Q: What does r²SCAN-D4//ωB97X-D3(BJ) give for the IrCl3⁺ + Cl + 2e⁻ channel in electron ionization of gaseous IrCl4 (remark: not checked against measurements; a ground state's spin is unsure)?
A: The thermochemical onset at 0 K is 11.82 eV.

Task: estimate the r²SCAN-D4//rev-vdW-DF2 result for solid Ti(C5Me5)(C7H15N2)(Me)2 (C7H15N2 has SMILES CCN=C[N-]C(C)(C)C) (hypothetical P21/c molecular crystal with the packing of its Zr counterpart, primitive cell with Z = 4, disorder represented by an ordered model) (remark: the same calculation in rev-vdW-DF2 missed its lab check on differences between like compounds).
Answer: E_sub (no ZPE or thermal corrections) 111.1 kJ/mol, ΔH_sub(298 K) estimated as ΔE_static − 2RT 106.2 kJ/mol and change in D4 dispersion energy on sublimation (static, gas minus crystal) 77.3 kJ/mol

Q: What does a collision-limit estimate on ωB97M(2)//PBE0-D3(BJ) give for the gas-phase reaction Ge(NMe2)2 → Ge(NMe2) + NMe2 (remark: not checked against measurements)?
A: The maximum possible log10 k∞ at 200 °C, k∞ in s⁻¹ is -12.6, the maximum possible log10 k∞ at 300 °C, k∞ in s⁻¹ is -7.0 and the maximum possible log10 k∞ at 400 °C, k∞ in s⁻¹ is -3.1.

Q: What does rev-vdW-DF2 give for the N in-diffusion saddle point at the (111)-oriented Cu surface (between the most stable adsorbed and absorbed (≤ 2.15 Å deep) states of N, at 2.0 atoms/nm²)?
A: The Δr_max (host atoms) is 0.57 Å and the strain energy in the host matrix is 1.04 eV.

Q: What does HSE06 (partly with r²SCAN force constants) + T-matrix and Boltzmann transport give for S_{C} in 4H-carborundum (P63mc, No. 186) (4H polytype, C(h) site, q = +2, no phonon-carrier scattering, defect concentration 1×10²⁰ cm⁻³, directionally averaged) (remark: the same calculation in r2SCAN missed its lab check on dopants that give free carriers; the defect's scattering is probably a little low)?
A: The lattice thermal conductivity κL at 300 K for a boundary mean free path of 20 nm is 26.7 W m-1 K-1, the lattice thermal conductivity κL at 300 K for a boundary mean free path of 100 nm is 62.6 W m-1 K-1 and the lattice thermal conductivity κL at 300 K for a boundary mean free path of 1000 nm is 140 W m-1 K-1.

Q: What does r²SCAN+rVV10 give for Ca-alloyed SrTiO3 perovskite with 4 Ca on the Sr sublattice per 8 formula units (one quasi-random cell, (001) film clamped to the lattice of SrVO3, space group Pm) (remark: not checked against measurements; for one orientation of the dopants)?
A: The ECoN(Ca) is 8.1, the maximum displacement of calcium atoms from their ideal sites is 0.24 Å, the mean Ti–X distance (X = bonded atom) is 1.937 Å, the minimum Ti bond distance d_min is 1.856 Å, the ECoN(Ti) is 5.8 and the maximum displacement of titanium atoms from their ideal sites is 0.12 Å.

Task: estimate the r²SCAN result for an In atom (bonded to 5 O; 3.04 Å from the defect) at an O vacancy (charge 0; the missing O was bonded to 3 In and 1 Ga; nearest metals In at 2.2 Å, Ga at 2.2 Å, In at 2.4 Å, In at 2.8 Å and In at 3.0 Å) in low-density amorphous InGaZnO4 (5.53 g/cm³) (remark: not checked against measurements; a learned potential made the glass; with the core hole its sign may differ).
Answer: In 1s BE shift (initial state only) vs. mean In BE of the defect-free film -0.02 eV and initial-state In 1s core-level binding energy shift relative to the same atom in the defect-free structure 0.26 eV

Task: estimate the r²SCAN ΔSCF on r²SCAN+rVV10 geometries result for a Hf atom (in C6H18HfN3; bonded to 3 N, and to O of the surface) of the adsorbed product of the step O-H* + Hf(NMe2)4 → O-Hf(NMe2)3* + HNMe2 on Si0.5Ge0.5(100) with all dimers as OH–Si–Ge–H, alternating in orientation along the row (at a coverage of 0.82/nm²) (remark: not checked against measurements; one random arrangement of the alloy; the product may have lower forms; less sure for a transition metal in a compound).
Answer: Hf 4f7/2 chemical shift ΔEB relative to Hf with 4 N nearest neighbours in Hf(NMe2)4 vapour -0.45 eV, initial-state part of the Hf 4f7/2 shift (relative to Hf bonded to 4 N in gaseous Hf(NMe2)4) 0.53 eV and final-state (screening) part of the Hf 4f7/2 shift (relative to Hf bonded to 4 N in gaseous Hf(NMe2)4) -0.98 eV

Task: estimate the r²SCAN+rVV10 on rescaled r²SCAN geometries result for H_{i} in hafnium(IV) carbide (Fm-3m, No. 225) (most favorable position, H 1-fold coordinated by C, with respect to H in gaseous H2) (remark: not checked against measurements).
Answer: heat of solution without zero-point correction 0.78 eV and solution energy including r2SCAN zero-point energy 0.95 eV

Q: What does DD-r²SCAN + one-dimensional multiphonon theory with HSE06 coupling give for the H_{i}-H_{i} complex in low quartz (silicon(IV) oxide) (spin magnetic moments of 1 and 0 μB in charge states -1 and -2, respectively) (remark: one charge is never the lowest (negative U); the pair isn't bound at some charges; one vibration describes it poorly; the repulsion is overstated; depends on where the coupling is taken; such values missed their lab check badly, and real capture can be far faster)?
A: The direct MPE electron capture cross section at 300 K (initial charge -1) is 3.3e-20 cm².

Q: What does transition-state theory on r²SCAN+rVV10 give for the reaction [C5H7O2]* + RuCp2 → C5H5* + [C5H7O2]Ru(C5H5) (RuCp2 = bis(cyclopentadienyl)ruthenium) at a full inhibitor layer of acetylacetone (enol) (bound by Hacac + NH2* → C5H7O2* + NH3; 3.4 per nm²), less one molecule per cell, on a-Si3N4 surface bearing 4.3 NH2 groups and 4.3 NH groups per nm² (in-plane cell area 1.16 nm², pressure of the gas 10 Pa) (remark: not checked against measurements; from a constrained structure, not a true saddle; its edge-sharing tetrahedra may be unusually reactive; one patch of a glass that a learned potential made; the slab has a lower form; with estimated vibrations)?
A: The log10 of the pre-exponential factor for the reaction from the adsorbed state in s⁻¹ at 250 °C is 11.8 and the log10 of the forward rate constant from the adsorbed state (s⁻¹) at 250 °C is -43.2.

Q: What does LC-ωPBE-D3(BJ)/SMD//B3LYP-D4 with no outer waters give for the aqueous conversion of [LaF(H2O)8]²⁺ (capped square antiprismatic, singlet) to [LaF(H2O)7]²⁺ (dodecahedral, singlet) (mass-balanced with liquid-phase water) (remark: not checked against measurements)?
A: The change in standard Gibbs free energy at 25 °C is -10.7 kJ/mol.

Task: estimate the r²SCAN result for an O atom (bonded to 2 Si at 1.64 to 1.65 Å with an angle of 129°; 3.2 Å into the amorphous SiO2 from the electrode's outer plane) in a stack of Ru(0001)/amorphous SiO2/Ru(0001) with an excess of 1.1 O atoms nm⁻² (remark: one small model of the interface).
Answer: Bader atomic charge QB(O) in the electronic ground state -1.67 e and electron gain on the core-hole atom in bands within about 1 eV of the Fermi level 0.00

Q: What does r²SCAN+rVV10 give for acetylacetone (enol) adsorbed on bare hexagonal La2O3(0001) (coverage 0.83 per nm², reacted: split into C5H7O2 (on La) and H (on O), 1 O-H bond opened) (remark: other products may be lower)?
A: The E_ads for reactive adsorption from the gas phase (negative if exothermic) is -1.92 eV.

Q: What does ωB97X-D3(BJ) give for gaseous WCp(CO)(NO)⁺ (doublet, cation of: carbonyl(cyclopentadienyl)(nitrosyl)tungsten)?
A: The E_ZPE is 2.773 eV.

Task: estimate the LAK + Boltzmann transport with a constant mean free path result for Zr4CuP (P4/mcc, No. 124) (structure optimized with r2SCAN) (remark: the same calculation in r2SCAN missed its lab check).
Answer: apparent carrier concentration from the magnitude of the mean Hall coefficient at 295 K 5.10 ×10²² cm⁻³ and μ_Hall/ℓ (T = 295 K, MFP ℓ in nm) 0.695 cm2/V·s